Computed values

GAM gives triclinic Pb4S7O in P1 a density of states N(E) averaged over approximately EF ± 0.4 eV of 0.393 states/eV per atom. PBEsol predicts that cubic ScAl3Ir4 in Im-3m has a density of states N(E) averaged over approximately EF ± 0.4 eV of 0.238 states/eV per atom, a VRH shear modulus G of 114.5 GPa, a Young's modulus E in the Hill approximation of 294.5 GPa, a maximum phonon frequency at Γ (simulation cell) of 351.8 cm^-1, a mixing enthalpy with respect to Pm-3m ScIr and Pm-3m AlIr of 2.111 meV per atom and a ν (Hill average) of 0.286. r²SCAN gives K2TiH5 in P4/mmm a density of states N(E) averaged over approximately EF ± 0.4 eV of 0.357 states/eV per atom and a highest spin magnetic moment among all atomic sites of 0.699 μB. WC predicts that D022 VAl3 in I4/mmm has a density of states N(E) averaged over approximately EF ± 0.4 eV of 0.288 states/eV per atom. r²SCAN gives orthorhombic HfZr2Au3Ag3Zn3 in Imm2 a density of states N(E) averaged over approximately EF ± 0.4 eV of 0.379 states/eV per atom, a maximum phonon frequency at Γ (simulation cell) of 192.0 cm^-1 and a mixing enthalpy with respect to F-43m HfAuAgZn and F-43m ZrAuAgZn of -0.403 meV per atom. MS1 gives orthorhombic HfMoSi4C6 in Pmm2 a density of states N(E) averaged over approximately EF ± 0.4 eV of 0.179 states/eV per atom. WC gives cubic RbNbF3 in Pm-3m (remark: doubtful: a missing or small moment may come from starting with too little spin, or none) a density of states N(E) averaged over approximately EF ± 0.4 eV of 0.973 states/eV per atom. HISS gives monoclinic Cu4AlGaS6 in Cm a density of states N(E) averaged over approximately EF ± 0.4 eV of 0.349 states/eV per atom.